Calculated properties

Compound	System	Method	Result
perfect crystal of L12 Al3Sc	pulled normal to (210) at 0 K with the lateral lattice held and no shear, in its smallest cell, which allows no slip, tension positive	DFT (PBEsol)	axial stress at an applied strain of 18% 14.9 GPa; axial stress at an applied strain of 21% 15.6 GPa; axial stress at an applied strain of 24% 16.0 GPa; axial stress at an applied strain of 27% 16.3 GPa; axial stress at an applied strain of 30% 16.5 GPa; axial stress at an applied strain of 33% 16.6 GPa
Σ3 (22-1)/(001)[1-10] asymmetric tilt grain boundary in fcc Cu	pulled along its normal at 0 K with the lateral lattice held, 42-site bicrystal 2.5 Å across at its narrowest with boundaries 13 Å apart, 450 eV cutoff, strain counted from the clean bicrystal's length, tension positive	DFT (PBEsol)	axial stress at an applied strain of 18% 21.8 GPa; axial stress at an applied strain of 19.5% 22.7 GPa
Cd substituting for Al at the Σ9 (221)[1$\bar{1}$0] symmetric tilt grain boundary in fcc Al	one Cd atom per 0.48 nm² of boundary, pulled along its normal at 0 K with the lateral lattice held, 80-site bicrystal 5.6 Å across at its narrowest with boundaries 14 Å apart, strain counted from the clean bicrystal's length, tension positive	RPBE	axial stress at an applied strain of 0% -0.4 GPa; axial stress at an applied strain of 3% 2.3 GPa; axial stress at an applied strain of 6% 4.1 GPa; axial stress at an applied strain of 9% 5.5 GPa; axial stress at an applied strain of 12% 6.2 GPa; axial stress at an applied strain of 12.75% 5.5 GPa